First-principles data

formula  symmetry  system  theory  remark  defect formation energy [eV]
CeC$_3$O$_6$H$_3$  R3m  neutral C vacancy, 26-atom cell, μ$_i$ = μ$_i$(pure element)  OFR2  doubtful: it includes the strain energy of another functional's geometry  1.13
GaAl$_7$N$_8$  Amm2  neutral N vacancy (site 1 of 6), 48-atom cell, μ$_i$ = μ$_i$(pure element)  r²SCAN  -  4.90
MgGaSnN3  Cc  neutral Ga-on-Mg antisite, 36-atom cell, from the pure elements  PET-OMat-S (machine-learned potential)  -  1.18
Rh6B2Sn3Bi2  P-62m  neutral Bi vacancy, 26-atom cell, from the pure elements  BEEF-vdW  doubtful: it includes the strain energy of another functional's geometry  1.48
K$_2$Pb$_2$AsSb  P3m1  neutral Sb antisite on the Pb site (next to 3 Sb), 24-atom cell, μ$_i$ = μ$_i$(pure element)  r²SCAN  doubtful  0.47
ScTiCu4Al2  Fddd  neutral Cu vacancy, 32-atom cell, from the pure elements  LDA  doubtful: it includes the strain energy of another functional's geometry  1.19
La2Ru2GeSi  P4mm  neutral Ge-on-Si antisite, 24-atom cell, from the pure elements  HSE  doubtful: it includes the strain energy of another functional's geometry  0.31
Sn$_3$GeO$_8$  C222  neutral Sn vacancy (site 1 of 2), 36-atom cell, μ$_i$ = μ$_i$(pure element)  r²SCAN  -  11.98
Ni$_8$In$_2$Bi  P4/mmm  neutral In vacancy, 44-atom cell, μ$_i$ = μ$_i$(pure element)  BEEF-vdW  doubtful: it includes the strain energy of another functional's geometry  1.88
NbTeBr$_3$  P2/c  neutral Te vacancy, 40-atom cell, μ$_i$ = μ$_i$(pure element)  PET-OMat-S+D3(BJ) (machine-learned potential)  -  0.81
SrScAgSeTe$_2$  Cmcm  neutral Ag antisite on the Se site, 36-atom cell, μ$_i$ = μ$_i$(pure element)  BLYP  -  2.78
lead selenide  P$\bar{3}$m1  neutral Se vacancy, 36-atom simulation cell, Pb-rich chemical potentials  LDA  doubtful  0.81
Al$_3$AsSb$_2$  I$\bar{4}$m2  neutral As vacancy, 54-atom cell, μ$_i$ = μ$_i$(pure element)  LDA  doubtful: it includes the strain energy of another functional's geometry  3.87
InGa$_3$P$_2$As$_2$  Amm2  neutral P vacancy (next to 4 Ga), 32-atom cell, μ$_i$ = μ$_i$(pure element)  r²SCAN  -  3.85
BaAuSb  P6$_3$/mmc  neutral Au antisite on the Sb site, 24-atom cell, μ$_i$ = μ$_i$(pure element)  PET-MAD-S 1.6 (machine-learned potential)  -  1.18
HfTe  P$\bar{6}$m2  neutral Hf antisite on the Te site, 36-atom simulation cell, Te-rich chemical potentials  PET-MAD-S 1.6 (machine-learned potential)  -  5.33
HgZn$_3$STe$_3$  Amm2  neutral Zn antisite on the Hg site, 32-atom cell, μ$_i$ = μ$_i$(pure element)  MS2  doubtful: it includes the strain energy of another functional's geometry  -0.55
Mg$_4$PtCu  I422  neutral Cu vacancy, 48-atom cell, μ$_i$ = μ$_i$(pure element)  r²SCAN  doubtful  0.73
titanium(III) sulfide  P$\bar{3}$1c  neutral Ti vacancy (site 1 of 3), 40-atom simulation cell, Ti-rich chemical potentials  HSE  doubtful: it includes the strain energy of another functional's geometry  3.35
Sn$_2$Ge$_4$SeTe$_5$  Pm  neutral Te vacancy (site 3 of 5), 24-atom cell, μ$_i$ = μ$_i$(pure element)  GGA-PBEsol  doubtful  1.27
Hf$_2$AlN MAX phase  -  neutral Al antisite on the Hf site, 32-atom cell, μ$_i$ = μ$_i$(pure element)  HSE  doubtful: it includes the strain energy of another functional's geometry  2.27
Zr3Ti4As4  Immm  neutral Zr vacancy (11-fold site), 33-atom cell, from the pure elements  HSE  doubtful: it includes the strain energy of another functional's geometry  2.87
Ti$_2$Te$_3$  R$\bar{3}$  neutral Te antisite on the Ti site (7-fold site), 30-atom simulation cell, Te-rich chemical potentials  r2SCAN+SOC  doubtful: it includes the strain energy of another functional's geometry  2.17
Tl2PdClBr3  Amm2  neutral Cl-on-Tl antisite, 28-atom cell, from the pure elements  SCAN  doubtful: it includes the strain energy of another functional's geometry  2.69